* ordered RbCl0.5Br0.5 (#123), +3% equibiaxial strain in (001): DFT (PBEsol) orientationally averaged electronic relative permittivity εr,∞ 2.681, polarization-averaged long-wavelength refractive index 1.637, optical anisotropy Δn (ne − no) -0.009
* w-aluminium nitride: DFT (PBE) orientationally averaged electronic relative permittivity εr,∞ 4.542 [expt.: electronic permittivity 4.6]
* ordered In0.75Al0.25P0.75As0.25 (#156), in the Ga3AlP3As lattice: DFT (PBEsol) (remark: doubtful) orientationally averaged electronic relative permittivity εr,∞ 9.849, polarization-averaged long-wavelength refractive index 3.138
* B3P2N (#36): DFT (PBEsol) (remark: doubtful) orientationally averaged electronic relative permittivity εr,∞ 9.553, polarization-averaged long-wavelength refractive index 3.091
* AgCl (Pm-3m): DFT (PBE) orientationally averaged electronic relative permittivity εr,∞ 5.772, polarization-averaged long-wavelength refractive index 2.403, optical anisotropy Δn (ne − no) 0.000 [expt.: AgCl (Fm-3m): electronic permittivity 3.97, refractive index 2.002 (single crystal, long-wavelength electronic limit n_inf, extrapolated)]
* ordered ZnCl1.5Br0.5 (#187): DFT (PBE) (remark: doubtful) orientationally averaged electronic relative permittivity εr,∞ 4.009
* Sr3NCl3 (#221): PBE+D3 (remark: doubtful) orientationally averaged electronic relative permittivity εr,∞ 4.771, polarization-averaged long-wavelength refractive index 2.184
* scandium aluminum indium nitride (Sc3Al2InN6) (#12): DFT (PBEsol) (remark: doubtful) orientationally averaged electronic relative permittivity εr,∞ 9.302